We ran r²SCAN on Ga at the Σ13 (431)[-111] symmetric tilt grain boundary in bcc Mo (most stable site, one solute atom per 1.01 nm²) and found that its shortest Ga-Mo distance from the solute is 2.53 Å, its net atomic charge of the Ga solute (Bader) is -0.44 e and its Voronoi cell volume of the Ga solute is 15.5 Å³.